Calculated properties

According to r2SCAN+rVV10 with HSE06 band edges, the 2D heterostructure PtSe2/Cu2WS4 has an electron barrier from the lower sheet into the upper of -0.265 eV.

According to r2SCAN+rVV10, Pm-3m NiAl(110) grown on Pm-3m ScRh3(110) has a work of separation of 4.18 J/m², a shortest distance across of 2.56 Å and a contact potential of 0.344 eV.